{"formula": "LiOH", "sg": "P4/nmm", "case": "-2.4% uniaxial strain along [110], other dimensions held", "xc": "PBEsol+D3(BJ)-ATM", "strain energy [meV atom⁻¹]": 1.317, "uniaxial tensile stress (negative in compression) [GPa]": -2.170}
{"formula": "BiSb₃Te₆", "sg": "R3m", "case": "+1% axial strain along [11̄00] at fixed cross-section", "xc": "SevenNet-l3i5+D3(BJ) (machine-learned potential)", "strain energy [meV atom⁻¹]": 0.629, "uniaxial tensile stress (negative in compression) [GPa]": 0.619}
{"formula": "InGaPAs", "sg": "P-4m2", "case": "-2.4% biaxial strain in the (110) plane", "xc": "PBE", "strain energy [meV atom⁻¹]": 9.043, "mean biaxial stress (tension positive) [GPa]": -2.482}
{"formula": "cubic niobium carbide", "case": "biaxially strained by -1.6% in the (001) plane", "xc": "PET-OMat-S (machine-learned potential)", "strain energy [meV atom⁻¹]": 12.59, "mean biaxial stress (tension positive) [GPa]": -11.59}
{"formula": "Cu2SnS3", "sg": "Cc", "case": "-1% biaxial strain in the (001) plane", "xc": "PBE", "strain energy [meV atom⁻¹]": 1.801, "mean biaxial stress (tension positive) [GPa]": -1.293}
{"formula": "CuHg₂Zr", "sg": "F4̄3m", "case": "biaxially strained by +3% in the (001) plane", "xc": "PET-MAD-S 1.6 (machine-learned potential)", "strain energy [meV atom⁻¹]": 5.933, "mean biaxial stress (tension positive) [GPa]": 1.819}
{"formula": "monoclinic barium bismuthate", "sg": "C2/m", "case": "[010]–[001] shear strain: +2.25%", "xc": "RPBE", "strain energy [meV atom⁻¹]": 1.140, "shear stress σs [GPa]": 0.919}
{"formula": "HfO₈Si₂Zr", "sg": "I4̄m2", "case": "+3% uniaxial strain parallel to [001]", "xc": "PBE", "strain energy [meV atom⁻¹]": 9.877, "uniaxial tensile stress (negative in compression) [GPa]": 9.381}
{"formula": "Cu2PbO2", "sg": "C2/c", "case": "-2.25% biaxial strain in the (001) plane, other dimensions held", "xc": "PBE", "strain energy [meV atom⁻¹]": 7.679, "mean biaxial stress (tension positive) [GPa]": -2.880}
{"formula": "NbP₄Ta", "sg": "Cm", "case": "+2.4% uniaxial strain parallel to [100]", "xc": "PET-MAD-S 1.6 (machine-learned potential)", "strain energy [meV atom⁻¹]": 7.089, "uniaxial tensile stress (negative in compression) [GPa]": 5.759}
{"formula": "Cd2SeTe", "sg": "P3m1", "case": "-1.5% biaxial strain in the (11-20) plane", "xc": "LDA", "strain energy [meV atom⁻¹]": 3.108, "mean biaxial stress (tension positive) [GPa]": -0.988}
{"formula": "Ga₃SSe₂", "case": "sheet, biaxially strained in plane by +3%", "xc": "PBE", "remark": "doubtful", "strain energy [meV atom⁻¹]": 13.51}
{"formula": "Ge₂N₄Si", "sg": "Cc", "case": "biaxially strained by -2.4% in the (001) plane", "xc": "PET-OMAD-S+D3(BJ) (machine-learned potential)", "strain energy [meV atom⁻¹]": 17.68, "mean biaxial stress (tension positive) [GPa]": -11.39}
{"formula": "sylvanite (AgAuTe₄)", "case": "+1.5% uniaxial strain parallel to [010]", "xc": "PBEsol", "strain energy [meV atom⁻¹]": 0.568, "uniaxial tensile stress (negative in compression) [GPa]": 0.465}
{"formula": "hexagonal-diamond germanium", "sg": "P6₃/mmc", "case": "biaxially strained by +3.6% in the (101̄0) plane", "xc": "r2SCAN", "strain energy [meV atom⁻¹]": 29.44, "mean biaxial stress (tension positive) [GPa]": 5.325}
{"formula": "S₃Sb₄Se₃", "sg": "Pmc2₁", "case": "+1.2% uniaxial strain parallel to [001]", "xc": "MACE-MPA-0+D3(BJ) (machine-learned potential)", "strain energy [meV atom⁻¹]": 0.352, "uniaxial tensile stress (negative in compression) [GPa]": 0.355}